Task: estimate the r2SCAN meta-GGA result for Cl6ReTl in R-3, #148.
Answer: Dsw 489 meV Å² and exchange stiffness coefficient 2.0 pJ/m

Task: estimate the r2SCAN meta-GGA result for F8HgKNa2 in P2/m, #10.
Answer: Hg-projected spin moment magnitude from a calculation with spin-orbit coupling 0.58 μ_B

Task: estimate the r2SCAN meta-GGA result for AuRh2Zn9 in P4/mmm, #123.
Answer: electric field gradient Vzz at Au 2.78 ×10²¹ V/m², ηQ(Au) 0.00, magnitude of the Au quadrupole coupling constant 36.7 MHz and highest pure quadrupole resonance frequency of gold 18.4 MHz

Task: estimate the GW (G0W0 from HSE06) result for CuMgP in Pnma, #62.
Answer: calculated bandgap energy 0.73 eV

Task: estimate the r²SCAN + SOC result for Cr3Mn in P4/mmm.
Answer: manganese orbital moment m_orb for S ∥ c 0.006 μ_B and Mn orbital moment for magnetization along the a axis 0.006 μ_B

Q: What does r²SCAN + SOC give for CoMoP2Sr in I-4m2, #119?
A: The anisotropy constant K is 0.19 MJ/m³ and the MCA energy is 0.11 meV per magnetic atom.

Q: What does r²SCAN with HSE06 band edges give for a Cl-for-O substitution in orthorhombic BaO3Ti (Wyckoff position 4e (0.5, 0.24, 0.27), at the chemical potential limit most favorable to the defect) (remark: further charges may be stable; By its imaginary polar vibration the perfect crystal would distort at 0 K, and these numbers are for the undistorted form)?
A: The E_form at the VBM (q = +1) is -1.22 eV and the E_form at the VBM (q = 0) is 2.25 eV.

Task: estimate the r²SCAN with HSE06 band edges result for an Al-for-Ge substitution in BGeLiO4 in I-4, #82 (in the growth regime where the defect forms most readily) (remark: further charges may be stable).
Answer: E_form at the VBM (q = 0) 1.68 eV and E_form at the VBM (q = -1) 3.96 eV

Q: What does HSE06 + SOC give for p-type conduction in I2OSr2 in Ibam, #72?
A: The highest power factor normalised by the relaxation time at 300 K is 7.9 ×10¹⁰ W/(m K² s), the highest power factor normalised by the relaxation time at 600 K is 15 ×10¹⁰ W/(m K² s) and the highest power factor normalised by the relaxation time at 900 K is 17 ×10¹⁰ W/(m K² s).

Task: estimate the r2SCAN meta-GGA result for O4SSr in P21/c, #14 (at a temperature of 600 K).
Answer: lattice thermal conductivity along the a axis 1.4 W/m-K, lattice thermal conductivity κl in the b direction 1.2 W/m-K and lattice part of the thermal conductivity along c 1.3 W/m-K

Task: estimate the r2SCAN meta-GGA result for PdRuSb2Ti2 in I-42d, #122.
Answer: hole polaron effective mass 0.98 m_e

Q: What does r²SCAN+rVV10 give for AsF6Hg2 in C2/m, #12?
A: The electric field gradient Vzz at Hg is -26.3 ×10²¹ V/m², the ηQ(Hg) is 0.12, the magnitude of the Hg quadrupole coupling constant is 246 MHz and the highest pure quadrupole resonance frequency of mercury is 123 MHz.